Computed values

formula  space group  method  reflectance at 450 nm [%]  reflectance at 550 nm [%]  reflectance at 633 nm [%]  reflectance at 650 nm [%]
orthorhombic CaPtSi  Pnma, no. 62  r2SCAN meta-GGA  34  51  58  60
tetragonal Ga2BiSb  I-42d, no. 122  r2SCAN+rVV10  40  40  46  46
double perovskite Sr2CeIrO6  -  r2SCAN meta-GGA  17  13  20  22
orthorhombic Ca3PtAg2  Cmmm, no. 65  r2SCAN meta-GGA  52  64  71  70
tetragonal Hf2NiAl8  P4/mmm, no. 123  r2SCAN meta-GGA  53  51  51  51
Mg6ZnSn  Amm2  r2SCAN meta-GGA  85  85  85  85
hexagonal HfAgSi  P-6m2, no. 187  r2SCAN meta-GGA  49  50  53  53
trigonal Ta3V8Mo  P3m1, no. 156  r2SCAN meta-GGA  62  63  62  62
tetragonal Sc4PS3  I4/mmm, no. 139  r2SCAN meta-GGA  17  14  49  56
monoclinic Y4Ni2AlGe4  C2/m, no. 12  r2SCAN meta-GGA  48  50  52  51
Ni4GaAl3  P4/mmm  r2SCAN meta-GGA  46  37  32  33
orthorhombic Sr2CuAg4Al5  Amm2, no. 38  r2SCAN meta-GGA  58  60  60  60
monoclinic Pd3SnSb2  P21/m, no. 11  r2SCAN meta-GGA  56  60  64  65
orthorhombic MnCoP  Pnma, no. 62  r2SCAN meta-GGA  54  53  51  51
monoclinic Hf2Al6Ge  C2/m, no. 12  r2SCAN meta-GGA  64  62  63  63
cubic YScAl4  F-43m, no. 216  r2SCAN meta-GGA  55  63  63  62
V2PtN  P63/mmc  r2SCAN meta-GGA  56  69  65  62
tetragonal In4Sb3Se  I-42m, no. 121  r2SCAN+rVV10  41  38  33  32
orthorhombic Sc3Ag4Zn4  Immm, no. 71  r2SCAN meta-GGA  47  55  63  65
cubic Ag4Al  P213, no. 198  r2SCAN meta-GGA  72  71  70  71
cubic Rh2CrGe  Fm-3m, no. 225  r2SCAN meta-GGA  50  49  47  46
monoclinic Sc6Sb3As2Se  C2/m, no. 12  r2SCAN meta-GGA  42  39  39  40
La3Rh2Pd2Ge4  Immm  r2SCAN meta-GGA  44  40  47  50
tetragonal Ti5MnFe4  P4/mmm, no. 123  r2SCAN meta-GGA  58  58  58  58
tetragonal YCu6Si2  P4/mmm, no. 123  r2SCAN meta-GGA  46  52  63  64
VW5Ir6  Immm  r2SCAN meta-GGA  60  56  56  57
cubic ScPdGa3  Pm-3m, no. 221  r2SCAN meta-GGA  54  52  54  54
tetragonal Ti2Pt2In  P42/mnm, no. 136  r2SCAN meta-GGA  55  57  61  61
monoclinic La2Mo2Ge2C  C2/m, no. 12  r2SCAN meta-GGA  48  48  49  49
trigonal Ba6PdPtIn  P312, no. 149  r2SCAN meta-GGA  33  56  62  60
tetragonal Zr2Se  P4/nmm, no. 129  r2SCAN meta-GGA  45  49  47  46
rhombohedral Hf8C4N  R-3m, no. 166  r2SCAN meta-GGA  38  48  46  46